First-principles data

Q: What does RPBE give for diffusion of the pair of substitutional Si and a vacancy on Ru sites along the Σ3 (112)[1-10] symmetric tilt grain boundary in CsCl-type RuAl (remark: not checked against measurements; the defect's lowest form includes an antisite, and might come apart)?
A: The segregation energy of the defect from the RuAl lattice interior (negative = trapped at the boundary) is -1.27 eV.

Q: What does PBEsol give for diffusion of the Ru vacancy along the coincidence interface of RuAl(110) with Ti-terminated TiN(111) (13:21 heterointerface supercell, azimuthal angle 11.3°, misfit strain of 1.7% and -1.2% accommodated in TiN) (remark: the same calculation in r2SCAN missed its lab check; an idealized interface)?
A: The segregation energy of the defect from the RuAl lattice interior (negative = trapped at the boundary) is -0.38 eV.